DFT results

Compound	System	Method	Remark	Result
amorphous SiO2 with 4.1 OH per nm²	reaction Mo(cht)(CO)3 → Mo(cht)(CO)2* + CO (Mo(cht)(CO)3 = tricarbonyl(cycloheptatriene)molybdenum) at a full inhibitor layer of bis(dimethylamino)dimethylsilane (bound by SiMe2(NMe2)2 + H* → SiC4H12N* + C2H7N; 2.1 per nm²), 1.45 nm² cell, gas at 10 Pa	transition-state theory on HSE06-D3(BJ)//r²SCAN+rVV10	not checked against measurements; an unconfirmed saddle; one patch of a glass that a learned potential made; other bonds change too; the slab has a lower form; with estimated vibrations	log10 of the net rate per site in s⁻¹ at 150 °C, ignoring competing reactions -20.1; log10 of the net rate per site in s⁻¹ at 250 °C, ignoring competing reactions -16.5; log10 of the net rate per site in s⁻¹ at 350 °C, ignoring competing reactions -14.1
F/NH-terminated amorphous Si$_{3}$N$_{4}$ (4.3 F nm⁻², 4.3 NH nm⁻²)	reaction N-H* + MoCl5 → N-MoCl4* + HCl, 1.16 nm² periodic slab, gas held at 10 Pa	transition-state theory on rev-vdW-DF2//r²SCAN+rVV10	this method missed its lab check on sticking probabilities; its edge-sharing tetrahedra may be unusually reactive; one patch of a glass that a learned potential made; the slab has a lower form	log10 of the net rate per site in s⁻¹ at 150 °C, ignoring competing reactions -0.6; log10 of the net rate per site in s⁻¹ at 250 °C, ignoring competing reactions -0.6; log10 of the net rate per site in s⁻¹ at 350 °C, ignoring competing reactions -0.6; log10 of the net rate per site in s⁻¹ at 450 °C, ignoring competing reactions -0.6
clean ruthenium (0001) surface	reaction [C5H14NSi]* + Ru(EtCp)(dmpd) → dmpd* + [C5H14NSi]Ru(EtCp)* (Ru(EtCp)(dmpd) = (2,4-dimethylpentadienyl)(ethylcyclopentadienyl)ruthenium) at a full inhibitor layer of (dimethylamino)trimethylsilane (bound by SiMe3(NMe2) → SiC5H14N* + ½ H2; 1.9 per nm²), 1.57 nm² periodic slab, gas held at 10 Pa	transition-state theory on rev-vdW-DF2//r²SCAN+rVV10	not checked against measurements; from a constrained structure, not a true saddle; the final products' energy is unknown; with estimated vibrations	log10 of the net rate per site in s⁻¹ at 150 °C, ignoring competing reactions -49.2; log10 of the net rate per site in s⁻¹ at 250 °C, ignoring competing reactions -40.0; log10 of the net rate per site in s⁻¹ at 350 °C, ignoring competing reactions -33.7
bare TiN(100)	reaction Ru(EtCp)(dmpd) → Ru(EtCp)* + dmpd* (Ru(EtCp)(dmpd) = (2,4-dimethylpentadienyl)(ethylcyclopentadienyl)ruthenium), 1.16 nm² cell, gas at 10 Pa	transition-state theory on rev-vdW-DF2//r²SCAN+rVV10	this method missed its lab check on sticking probabilities; a higher saddle may lie on the way; crowded by its periodic images; the product can fall back, so it assumes a further step that takes 1 s	log10 of the net rate per site in s⁻¹ at 150 °C, ignoring competing reactions -6.3; log10 of the net rate per site in s⁻¹ at 250 °C, ignoring competing reactions -6.8; log10 of the net rate per site in s⁻¹ at 350 °C, ignoring competing reactions -7.9; log10 of the net rate per site in s⁻¹ at 450 °C, ignoring competing reactions -8.6
clean tungsten (110) surface	reaction [C4H10O3P]H* + Ru(EtCp)2 → [C4H10O3P]Ru(EtCp)* + EtCpH (Ru(EtCp)2 = bis(ethylcyclopentadienyl)ruthenium) at a full inhibitor layer of butylphosphonic acid (bound by BuPO3H2 → PC4H10O3* + ½ H2; 5.4 per nm²), 1.48 nm² periodic slab, gas held at 10 Pa	transition-state theory on r²SCAN+rVV10	not checked against measurements; from a constrained structure, not a true saddle; the final products' energy is unknown; with estimated vibrations	log10 of the net rate per site in s⁻¹ at 150 °C, ignoring competing reactions -78.2; log10 of the net rate per site in s⁻¹ at 250 °C, ignoring competing reactions -63.6; log10 of the net rate per site in s⁻¹ at 350 °C, ignoring competing reactions -53.7
amorphous Al$_{2}$O$_{3}$ film surface with an areal OH density of 7.2/nm²	reaction Mo(CO)6 → Mo(CO)5* + CO at a full inhibitor layer of bis(dimethylamino)dimethylsilane (bound by SiMe2(NMe2)2 + H* → SiC4H12N* + C2H7N; 1.8 per nm²), 1.11 nm² periodic slab, gas held at 10 Pa	transition-state theory on optB88-vdW//r²SCAN+rVV10	not checked against measurements; one patch of a glass that a learned potential made; the slab has a lower form; with estimated vibrations	log10 of the net rate per site in s⁻¹ at 150 °C, ignoring competing reactions -11.5; log10 of the net rate per site in s⁻¹ at 250 °C, ignoring competing reactions -9.5; log10 of the net rate per site in s⁻¹ at 350 °C, ignoring competing reactions -8.1
amorphous HfO$_{2}$ film surface with an areal OH density of 6.7/nm²	reaction [C4H9O3P]H* + Hf(NEtMe)4 → [C4H9O3P]Hf(NEtMe)3* + HNEtMe (Hf(NEtMe)4 = tetrakis(ethylmethylamido)hafnium) at a full inhibitor layer of butylphosphonic acid (bound by BuPO3H2 + OH* → PC4H10O3* + H2O; 3.3 per nm²), less one molecule per cell,, 1.19 nm² periodic slab, gas held at 10 Pa	transition-state theory on optB88-vdW//r²SCAN+rVV10	not checked against measurements; an unconfirmed saddle; one patch of a glass that a learned potential made; other bonds change too; the separated products may be too high; with estimated vibrations	log10 of the net rate per site in s⁻¹ at 150 °C, ignoring competing reactions 2.6; log10 of the net rate per site in s⁻¹ at 250 °C, ignoring competing reactions 3.7; log10 of the net rate per site in s⁻¹ at 350 °C, ignoring competing reactions 2.7
bare Mo(110)	reaction SiMe3Cl → C3H8ClSi* + H* (by C-H scission; SiMe3Cl = chlorotrimethylsilane), 1.12 nm² cell, gas at 10 Pa	transition-state theory on r²SCAN+rVV10	this method missed its lab check on sticking probabilities; assumes that the H is carried off; with estimated vibrations	log10 of the net rate per site in s⁻¹ at 150 °C, ignoring competing reactions 4.0; log10 of the net rate per site in s⁻¹ at 250 °C, ignoring competing reactions 3.4; log10 of the net rate per site in s⁻¹ at 350 °C, ignoring competing reactions 3.0; log10 of the net rate per site in s⁻¹ at 450 °C, ignoring competing reactions 2.7
hydroxylated m-ZrO$_{2}$(-111), bridging OH coverage 4.5 nm⁻²	reaction O-H* + HfCp(NMe2)3 → O-Hf(NMe2)3* + CpH (HfCp(NMe2)3 = (cyclopentadienyl)tris(dimethylamido)hafnium), 1.33 nm² periodic slab, gas held at 10 Pa	transition-state theory on optB88-vdW//r²SCAN+rVV10	r2SCAN+rVV10 missed its lab check on sticking probabilities; a lower, reacted state exists; includes a rearrangement of the surface; other bonds change too; with estimated vibrations	log10 of the net rate per site in s⁻¹ at 150 °C, ignoring competing reactions 2.1; log10 of the net rate per site in s⁻¹ at 250 °C, ignoring competing reactions 0.6; log10 of the net rate per site in s⁻¹ at 350 °C, ignoring competing reactions -0.5; log10 of the net rate per site in s⁻¹ at 450 °C, ignoring competing reactions -1.2
Si(100)-(2×1) with one Si–OH and one Si–H per dimer and all Si–OH sites along the same edge of the row	reaction BuSH → SBu* + H* (by S-H scission, opening one of the surface's Si-Si bonds; BuSH = butanethiol), 1.18 nm² periodic slab, gas held at 10 Pa	transition-state theory on optB88-vdW//r²SCAN+rVV10	r2SCAN+rVV10 missed its lab check on sticking probabilities; the product can fall back, so it assumes a further step that takes 1 s; with estimated vibrations	log10 of the net rate per site in s⁻¹ at 150 °C, ignoring competing reactions -12.4; log10 of the net rate per site in s⁻¹ at 250 °C, ignoring competing reactions -10.6; log10 of the net rate per site in s⁻¹ at 350 °C, ignoring competing reactions -10.9; log10 of the net rate per site in s⁻¹ at 450 °C, ignoring competing reactions -11.5